Computed values

Within r2SCAN, Rb2Pb(OH)6 [R-3] is found to have a conduction-band density-of-states effective mass of 0.51 mₑ, a conduction band effective density of states Nc at 300 K of 9.3e+18 cm⁻³, an energy separation to the next conduction band of 4.25 eV, a valence-band hole effective mass of 5.8 mₑ, a m*_DOS,h of 15 mₑ and a VB effective density of states at 300 K of 1.5e+21 cm⁻³.
Within r2SCAN+U, Cs2ZnFe3F12 [C2/m] is found to have a conduction-band density-of-states effective mass of 31 mₑ, a conduction band effective density of states Nc at 300 K of 4.3e+21 cm⁻³, a ΔE to next CB (same spin) of 0.01 eV, an energy separation to the opposite-spin conduction band minimum of 0.01 eV, a valence-band hole effective mass of 28 mₑ and a m*_DOS,h of 13 mₑ.
Within r2SCAN+rVV10, SrAu2GeS4 [I222] is found to have a conduction-band density-of-states effective mass of 0.31 mₑ, a conduction band effective density of states Nc at 300 K of 4.4e+18 cm⁻³, an energy separation to the next conduction band of 1.56 eV, a valence-band hole effective mass of 0.53 mₑ, a m*_DOS,h of 0.64 mₑ and a VB effective density of states at 300 K of 1.3e+19 cm⁻³.
Within r2SCAN+rVV10, LaAgTe2 [Amm2] is found to have a conduction-band density-of-states effective mass of 0.41 mₑ, a conduction band effective density of states Nc at 300 K of 6.6e+18 cm⁻³, an energy separation to the next conduction band of 1.61 eV, a valence-band hole effective mass of 0.53 mₑ, a m*_DOS,h of 1.4 mₑ and a VB effective density of states at 300 K of 4e+19 cm⁻³.
Within r2SCAN+rVV10, H2SO4 [C2/c] is found to have a conduction-band density-of-states effective mass of 0.54 mₑ, a conduction band effective density of states Nc at 300 K of 1e+19 cm⁻³, an energy separation to the next conduction band of 1.79 eV, a valence-band hole effective mass of 4.6 mₑ, a m*_DOS,h of 6.9 mₑ and a VB effective density of states at 300 K of 4.6e+20 cm⁻³.
Within r2SCAN, Lu2ZnO4 [C2/m] is found to have a conduction-band density-of-states effective mass of 0.51 mₑ, a conduction band effective density of states Nc at 300 K of 9.1e+18 cm⁻³, an energy separation to the next conduction band of 1.88 eV, a valence-band hole effective mass of 2.2 mₑ, a m*_DOS,h of 2.3 mₑ and a VB effective density of states at 300 K of 8.7e+19 cm⁻³.
La2Ti3O9 [P21] was studied in r2SCAN, where its conduction-band density-of-states effective mass equals 7.1 mₑ, its conduction band effective density of states Nc at 300 K equals 4.8e+20 cm⁻³, its energy separation to the next conduction band equals 0.28 eV, its valence-band hole effective mass equals 9.2 mₑ, its m*_DOS,h equals 9.4 mₑ and its VB effective density of states at 300 K equals 7.3e+20 cm⁻³.
Within r2SCAN, Cs3O(NO2) [I4cm] is found to have a conduction-band density-of-states effective mass of 16 mₑ, a conduction band effective density of states Nc at 300 K of 1.6e+21 cm⁻³, an energy separation to the next conduction band of 0.00 eV, a valence-band hole effective mass of 1.4 mₑ, a m*_DOS,h of 5.4 mₑ and a VB effective density of states at 300 K of 3.2e+20 cm⁻³.
Within r2SCAN+U+rVV10, RbAgMoCl6 [P312] is found to have a conduction-band density-of-states effective mass of 0.94 mₑ, a conduction band effective density of states Nc at 300 K of 2.3e+19 cm⁻³, a ΔE to next CB (same spin) of 2.95 eV, an energy separation to the opposite-spin conduction band minimum of 1.74 eV, a valence-band hole effective mass of 4.9 mₑ and a m*_DOS,h of 3.7 mₑ.
FeInIrO6 [P-31c] was studied in r2SCAN+U, where its conduction-band density-of-states effective mass equals 1.2 mₑ, its conduction band effective density of states Nc at 300 K equals 3.3e+19 cm⁻³, its ΔE to next CB (same spin) equals 0.17 eV, its valence-band hole effective mass equals 3.2 mₑ, its m*_DOS,h equals 4.6 mₑ and its VB effective density of states at 300 K equals 2.5e+20 cm⁻³.
Ag3ZrCl7 [Cm] was studied in r2SCAN+rVV10, where its conduction-band density-of-states effective mass equals 3.2 mₑ, its conduction band effective density of states Nc at 300 K equals 1.5e+20 cm⁻³, its energy separation to the next conduction band equals 0.14 eV, its valence-band hole effective mass equals 3.7 mₑ, its m*_DOS,h equals 5.8 mₑ and its VB effective density of states at 300 K equals 3.5e+20 cm⁻³.
ZnCrF6 [R-3] was studied in r2SCAN+U, where its conduction-band density-of-states effective mass equals 8.0 mₑ, its conduction band effective density of states Nc at 300 K equals 5.7e+20 cm⁻³, its ΔE to next CB (same spin) equals 2.65 eV, its energy separation to the opposite-spin conduction band minimum equals 1.57 eV, its valence-band hole effective mass equals 7.8 mₑ and its m*_DOS,h equals 11 mₑ.
Within r2SCAN, Rb2PbZnO4 [I-4] is found to have a conduction-band density-of-states effective mass of 0.42 mₑ, a conduction band effective density of states Nc at 300 K of 6.7e+18 cm⁻³, an energy separation to the next conduction band of 4.45 eV, a valence-band hole effective mass of 1.6 mₑ, a m*_DOS,h of 1.6 mₑ and a VB effective density of states at 300 K of 5e+19 cm⁻³.
BaIrH5 [Pna21] was studied in r2SCAN, where its conduction-band density-of-states effective mass equals 2.4 mₑ, its conduction band effective density of states Nc at 300 K equals 9.1e+19 cm⁻³, its energy separation to the next conduction band equals 0.01 eV, its valence-band hole effective mass equals 5.3 mₑ, its m*_DOS,h equals 6.6 mₑ and its VB effective density of states at 300 K equals 4.2e+20 cm⁻³.
Within r2SCAN, Na2CaGe [Pmmn] is found to have a conduction-band density-of-states effective mass of 0.20 mₑ, a conduction band effective density of states Nc at 300 K of 2.3e+18 cm⁻³, an energy separation to the next conduction band of 0.33 eV, a valence-band hole effective mass of 0.79 mₑ, a m*_DOS,h of 1.3 mₑ and a VB effective density of states at 300 K of 3.9e+19 cm⁻³.
Within r2SCAN, Ba2PdH2S10O34 [P-1] is found to have a conduction-band density-of-states effective mass of 19 mₑ, a conduction band effective density of states Nc at 300 K of 2e+21 cm⁻³, an energy separation to the next conduction band of 3.07 eV, a m*_DOS,h of 18 mₑ, a VB effective density of states at 300 K of 1.9e+21 cm⁻³ and a splitting of the top two valence bands of 0.36 eV.